DFT results

transition-state theory on optB88-vdW//r2SCAN+rVV10 gives the reaction O-H* + SiH(NMe2)3 → O-SiH(NMe2)2* + HNMe2 (SiH(NMe2)3 = tris(dimethylamino)silane) at a full inhibitor layer of (dimethylamino)trimethylsilane (bound by SiMe3(NMe2) + H* → SiC3H9* + C2H7N; 2.8 per nm²), less one molecule per cell, on amorphous SiO2 with 4.1 OH/nm² (lateral cell area 1.45 nm², under 10 Pa of gas) (remark: not checked against measurements; a higher saddle may lie on the way; an unconfirmed saddle; one patch of a glass that a learned potential made; the slab has a lower form; with estimated vibrations) a Arrhenius activation energy of the reaction from the adsorbed state (250 °C) of 0.94 eV, a log10 of the rate constant of the reaction from the adsorbed state in s⁻¹ (250 °C) of 2.2 and a log10 of the reaction probability per collision (250 °C) of -7.8. transition-state theory on optB88-vdW//r2SCAN+rVV10 gives the reaction MoF5* + H2 → MoHF4* + HF on β-Si3N4(0001) with 6.0 OH and 6.0 NH per nm², carrying the product of O-H* + MoF6 → O-MoF5* + HF (1.50 nm² cell, gas at 10 Pa) (remark: not checked against measurements; the slab has a lower form) a Arrhenius activation energy of the reaction from the adsorbed state (250 °C) of 1.49 eV, a log10 of the rate constant of the reaction from the adsorbed state in s⁻¹ (250 °C) of -4.5, a log10 of the reverse rate constant in s⁻¹ (250 °C) of 7.1, a Arrhenius activation energy of desorption of the gaseous product (250 °C) of 0.57 eV, a log10 of the rate constant of desorption of the gaseous product in s⁻¹ (250 °C) of 10.5 and a log10 of the reaction probability per collision (250 °C) of -17.3. transition-state theory on rev-vdW-DF2//r2SCAN+rVV10 predicts that the reaction MoF6 → MoF5* + F* at a full inhibitor layer of aniline (bound by aniline → C6H6N* + ½ H2; 4.5 per nm²) on clean TiN(100) (lateral cell area 1.78 nm², under 10 Pa of gas) (remark: not checked against measurements; from a constrained structure, not a true saddle; the adsorbed precursor is ionized, so this holds only at about one per cell; the rate leaves out the wait in a deeper state, so may be far too fast; the top may be a constrained point on the way into the layer; with estimated vibrations) has a Arrhenius activation energy of the reaction from the adsorbed state (400 °C) of 1.77 eV and a log10 of the rate constant of the reaction from the adsorbed state in s⁻¹ (400 °C) of -1.1. transition-state theory on ωB97M-V//r2SCAN+rVV10 predicts that the reaction O-H* + SiMe3(NMe2) → O-SiMe3* + HNMe2 (SiMe3(NMe2) = (dimethylamino)trimethylsilane) on hydroxylated hexagonal La2O3(0001), with 10.0 OH per nm² (1.20 nm² cell, gas at 10 Pa) (remark: r2SCAN+rVV10 missed its lab check on sticking probabilities; the slab has a lower form; the surface has many forms, and lower ones may exist) has a Arrhenius activation energy of the reaction from the adsorbed state (250 °C) of 1.03 eV, a log10 of the rate constant of the reaction from the adsorbed state in s⁻¹ (250 °C) of 0.8, a log10 of the reverse rate constant in s⁻¹ (250 °C) of -8.9 and a log10 of the reaction probability per collision (250 °C) of -10.7. transition-state theory on r2SCAN+rVV10 predicts that the reaction O-H* + Ru(tmm)(CO)3 → O-Ru(CO)3(tmm·H)* (Ru(tmm)(CO)3 = tricarbonyl(trimethylenemethane)ruthenium) at a full inhibitor layer of 3-hexyne (bound by hexyne + H* → C6H11*; 2.7 per nm²), less one molecule per cell, on amorphous TiO2 with 4.1 OH per nm² (1.46 nm² cell, gas at 10 Pa) (remark: not checked against measurements; one patch of a glass that a learned potential made; with estimated vibrations) has a Arrhenius activation energy of the reaction from the adsorbed state (250 °C) of 1.07 eV, a log10 of the prefactor of the reaction from the adsorbed state in s⁻¹ (250 °C) of 12.2, a log10 of the rate constant of the reaction from the adsorbed state in s⁻¹ (250 °C) of 1.8, a log10 of the reverse rate constant in s⁻¹ (250 °C) of 2.1 and a log10 of the forward rate per site in s⁻¹, ignoring the reverse reaction (250 °C) of -5.7. transition-state theory on r2SCAN+rVV10 gives the reaction O-H* + MoCp2H2 → O-MoH2(C5H5)* + CpH (MoCp2H2 = bis(cyclopentadienyl)dihydridomolybdenum) at a full inhibitor layer of bis(dimethylamino)dimethylsilane (bound by SiMe2(NMe2)2 + H* → SiC4H12N* + C2H7N; 1.8 per nm²) on amorphous Al2O3 with 7.2 OH/nm² (lateral cell area 1.11 nm², under 10 Pa of gas) (remark: not checked against measurements; one patch of a glass that a learned potential made; the slab has a lower form; with estimated vibrations) a Arrhenius activation energy of the reaction from the adsorbed state (250 °C) of 2.44 eV, a log10 of the prefactor of the reaction from the adsorbed state in s⁻¹ (250 °C) of 12.3, a log10 of the rate constant of the reaction from the adsorbed state in s⁻¹ (250 °C) of -11.2, a log10 of the reverse rate constant in s⁻¹ (250 °C) of 6.2 and a log10 of the reaction probability per collision (250 °C) of -23.7. transition-state theory on optB88-vdW//r2SCAN+rVV10 predicts that the reaction HfCpCl3 → Hf(C5H5)Cl2* + Cl* (HfCpCl3 = trichloro(cyclopentadienyl)hafnium) at a full inhibitor layer of butanethiol (bound by BuSH → C4H9* + S* + ½ H2; 2.7 per nm²), less one molecule per cell, on clean W(110) surface (lateral cell area 1.48 nm², under 10 Pa of gas) (remark: not checked against measurements; with estimated vibrations) has a Arrhenius activation energy of the reaction from the adsorbed state (250 °C) of 0.37 eV, a log10 of the rate constant of the reaction from the adsorbed state in s⁻¹ (250 °C) of 9.5, a log10 of the reverse rate constant in s⁻¹ (250 °C) of 9.1 and a log10 of the forward rate per site in s⁻¹, ignoring the reverse reaction (250 °C) of 4.1. transition-state theory on rev-vdW-DF2//r2SCAN+rVV10 predicts that the reaction MoO2Cl2 → MoO2Cl* + Cl* at a full inhibitor layer of pyridine (bound by pyridine → pyridine*; 2.5 per nm²) on bare Ru(0001) (1.57 nm² cell, gas at 10 Pa) (remark: not checked against measurements; a lower path may exist; from a constrained structure, not a true saddle; the inhibitors move aside, over an unknown barrier; the top may be a constrained point on the way into the layer; with estimated vibrations) has a Arrhenius activation energy of the reaction from the adsorbed state (400 °C) of 1.44 eV, a log10 of the rate constant of the reaction from the adsorbed state in s⁻¹ (400 °C) of 2.4, a log10 of the reverse rate constant in s⁻¹ (400 °C) of -3.1 and a log10 of the reaction probability per collision (400 °C) of -2.0.